LAK on r²SCAN geometries gives a Ga atom (bonded to 4 O; 2.72 Å from the defect) at interstitial H (charge -1; as H on metal; nearest metals Zn at 1.6 Å, Ga at 1.8 Å, Ga at 2.7 Å, In at 3.1 Å and Ga at 3.3 Å) in InGaZnO4 with an amorphous structure (remark: such values missed their lab check; a learned potential made the glass; usually not the lowest form at this charge; the sign means little, as η is near 1) a quadrupole coupling C_Q of ⁷¹Ga of -8.9 MHz.
ωB97X-D3(BJ) predicts that gaseous RuCpCl (name: chloro(cyclopentadienyl)ruthenium) has a shortest Ru-C distance (center to ligand) of 2.076 Å, a longest Ru-C distance (center to ligand) of 2.131 Å, a Ru-Cl distance of 2.254 Å and a Cl-Ru-Cp angle of 158 degrees.
LAK + Boltzmann transport with a constant mean free path predicts that B1 Co1 (Pnma, orthorhombic) (r2SCAN structure, axes b < c < a) (remark: not checked against measurements; it has a gap, or nearly one, in some functional, so may be no metal) has a transverse orbital magnetoresistance Δρ/ρ (averaged over three axes, with field times mean free path at 100 T nm) of 2.2 %, a transverse orbital magnetoresistance Δρ/ρ (averaged over three axes, with field times mean free path at 1000 T nm) of 110 %, a longitudinal orbital magnetoresistance Δρ/ρ (averaged over three axes, with field times mean free path at 100 T nm) of 0.51 % and a longitudinal orbital magnetoresistance Δρ/ρ (averaged over three axes, with field times mean free path at 1000 T nm) of 13 %.
DFT-PBEsol predicts that NdLuO3 (Pnma) has a static dielectric constant (at 0 K) of 25.1.
harmonic transition-state theory on optB88-vdW//rev-vdW-DF2 gives the reaction WH(Cp)* → W(Cp)* + H* on W(110) (remark: the same calculation in rev-vdW-DF2 missed its lab check on barriers) a log10 of the forward rate constant in s⁻¹ (200 °C) of 8.3, a log10 of the forward rate constant in s⁻¹ (300 °C) of 9.2, a log10 of the forward rate constant in s⁻¹ (400 °C) of 9.8 and a log10 of the backward rate constant in s⁻¹ (300 °C, per site at unit coverages) of 10.6.
r²SCAN + spin-orbit coupling + Boltzmann transport with a constant mean free path gives Ge3 La1 Os1 (I4mm, tetragonal) (r2SCAN structure) (remark: not checked against measurements) a transverse orbital magnetoresistance Δρ/ρ (averaged over three axes, with field times mean free path at 100 T nm) of 0.61 %, a transverse orbital magnetoresistance Δρ/ρ (averaged over three axes, with field times mean free path at 1000 T nm) of 24 %, a longitudinal orbital magnetoresistance Δρ/ρ (averaged over three axes, with field times mean free path at 100 T nm) of 0.21 % and a longitudinal orbital magnetoresistance Δρ/ρ (averaged over three axes, with field times mean free path at 1000 T nm) of 7.7 %.
transition-state theory on rev-vdW-DF2//r²SCAN+rVV10 (no better than guessing on published processes) gives the initial uptake of bis(ethylcyclopentadienyl)ruthenium after the inhibitor acetic acid (100 Pa; a full layer wherever it stays) on bare Ru(0001) surface relative to the β-Si3N4(0001) surface with OH and NH densities of 6.0 and 6.0 nm⁻² (precursor at 10 Pa) (remark: this method missed its lab check on sticking probabilities; first steps on ideal surfaces, not a film's selectivity; the slab has a lower form; this approach missed its lab check on selectivity; uptake on Ru(0001) is rough) a log10 of the uptake rate on Ru(0001) over that on hydroxylated Si3N4 (150 °C) of -21.3, a log10 of the uptake rate on Ru(0001) over that on hydroxylated Si3N4 (250 °C) of -18.6 and a log10 of the uptake rate on Ru(0001) over that on hydroxylated Si3N4 (350 °C) of -16.6.
RPBE ΔSCF on r²SCAN+rVV10 geometries predicts that a C atom (bonded to 2 H and 2 C) of intact adsorbed EtCOOH on pristine rhodium (111) substrate (coverage 1.01 per nm²) (remark: its lab check passed, but had no case like this; the hole is probably overscreened in this small cell; a charge-transfer final state, so the main line may lie higher) has a core-level C 1s binding energy (from the Fermi level, calibrated to one measured line) of 285.87 eV.